Calculated properties

When atomic C adlayer on Al-terminated Ni2Al3(10-11) (1.21 nm² cell) is calculated with RPBE//rev-vdW-DF2 (remark: not checked against measurements; lies above a mixture of thinner and denser layers in rev-vdW-DF2), the adsorbate formation energy averaged over the layer, 5.0 nm⁻², with chemical potentials set by CH4(g) and H2(g) is 2.00 eV.

We ran HSE06 on r2SCAN geometries on a Zn atom (bonded to 4 O and 1 H; to 4 O without the defect; 1.85 Å from the defect) at an O vacancy holding two H (charge 0; as two H on metals; the missing O was bonded to 1 Ga and 2 Zn; nearest metals Ga at 1.9 Å, Zn at 1.9 Å, Zn at 2.1 Å, Zn at 3.1 Å and Ga at 3.3 Å) in amorphous phase of In-Ga-Zn-O with 1:1:2 cation stoichiometry (remark: such values missed their lab check; a learned potential made the glass) and found that its ⁶⁷Zn NQCC (C_Q) is 12.0 MHz.

When one impact of a neutral 25 eV He atom on initially clean Si(100)-p(2×2) buckled-dimer surface with F at a coverage of 13.5 × 10¹⁴ cm⁻² (incident along the normal, on a line that passes 0.72 Å from F 1.0 Å above the top and 1.81 Å from Si 0.2 Å below the top, slab at 0 K, depths below the host's highest atom, negative above it) is calculated with r2SCAN molecular dynamics (remark: one trajectory, not a mean), the substrate kinetic energy E_k at 77.1 fs is 6.47 eV, the substrate kinetic energy E_k at 118.8 fs is 6.36 eV and the substrate kinetic energy E_k at 242.7 fs is 8.02 eV.

When the band of the torsion of OH bonded to Si (one mode per cell) at the reacting site before the step O-HfCl(OH)2* + H2O → O-Hf(OH)3* + HCl (earlier: HfCl4 binds at O-H and loses Cl as HCl, then H2O replaces the grafted group's Cl with OH, releasing HCl (twice)) on OH-terminated α-cristobalite SiO2(101) with 4.9 single Si-OH groups per nm² (1.6 nm² cell) is calculated with rev-vdW-DF2 (remark: such values missed their lab check in r2SCAN+rVV10), the ω_harm is 786 cm^-1.

We ran DFT-LDA on the SnS-type SnGeSSe monolayer with an upper Ge–Se sublayer and a lower Sn–S sublayer (relaxed from a polar start) (remark: not checked against measurements) and found that its metal-ion effective charge averaged over its polar off-centering is 5.5 e.

We ran HSE06 hybrid DFT on Sb_Ga in β-Ga2O3 (No. 12) (on the Ga site with 6 O neighbours at a mean 2.00 Å, net spin 1 μB at charge +1 and 0 μB at charge 0) (remark: one charge is never the lowest (negative U)) and found that its (+1/0) defect level above the top of the valence band is 3.33 eV and its (+1/0) defect level below the bottom of the conduction band is 0.88 eV.

When I_ad on acac/Rh(111) with an acac areal density of 1.9 nm⁻² (1.57 nm² cell, acac: acetylacetonate) is calculated with rev-vdW-DF2 (remark: this method missed its lab check on clean surfaces; the clean surface's cell may differ in width), the change in E_ads with respect to the pristine surface (positive = less strongly bound) is 0.02 eV.

We ran r2SCAN meta-GGA on an O vacancy near the interface of Al2O3 on Ge(001) (6.0 Å into the amorphous Al2O3 from interface 1, the upper (001) face of Ge against Al2O3, at a site bonded to 3 Al) (remark: one site in one model; one charge is only metastable; includes a wider rearrangement of the stack; the same calculation in HSE06 missed its lab check) and found that its E(+1/0) − E_V, with E_V of Ge is 1.15 eV.

When a (0001) slab in vacuum with 7 cation layers cleaved from bulk wurtzite GaN (space group P6_3mc) (2×2 cell, with 3 × (OH⁻ added on the positive face and H⁺ added on the negative face) per 35 Å² cell) is calculated with r2SCAN+rVV10 (remark: not checked against measurements), the film-center polar displacement along the bulk polar direction divided by the bulk polar displacement is 101 %, the magnitude of the lateral cation–anion polar displacement at the film's mid-thickness is 0.000 Å and the mid-film polar displacement δ_z (cations relative to anions, z toward the positive face) is 0.646 Å.

We ran HSE06+D3(BJ)//r2SCAN+rVV10 on Fe_6 cluster on the clean MgO(100) surface (lowest form found, unreacted with the surface) (remark: the same calculation in r2SCAN+rVV10 missed its lab check) and found that its per-atom dissociation energy of the supported cluster into isolated adatoms is 0.61 eV and its E_b = (E_slab + n E_atom − E_cluster/slab)/n is 2.05 eV.

We ran PBEsol on HSE06 geometries on Al_Si–C_Si in 3C-SiC (3C polytype, charge 0, spin 1/2, about Cs symmetry, nucleus: C with 4 C at 1.59 to 1.69 Å, part of the defect, 1.59 Å from the atom with the most spin) and found that its A_iso(¹³C) is -9.73 MHz, its dipolar ¹³C hyperfine coupling constant T (A∥ = a_iso + 2T) is 1.29 MHz and its net spin within the atom's Voronoi cell is 0.005 electrons.

We ran HSE06 on r2SCAN geometries on an O atom (bonded to 1 Ga and 3 Zn; 2.51 Å from the defect) at interstitial H (charge -1; as H on metal; nearest metals Zn at 1.6 Å, Zn at 1.8 Å, Zn at 3.0 Å, Zn at 3.0 Å and Zn at 3.2 Å) in amorphous Ga-Zn mixed oxide with a molar Ga-to-Zn ratio of 1:5 (remark: such values missed their lab check; a learned potential made the glass; usually not the lowest form at this charge; the sign means little, as η is near 1) and found that its ¹⁷O quadrupole coupling C_Q (eQV_zz/h) is -1.97 MHz.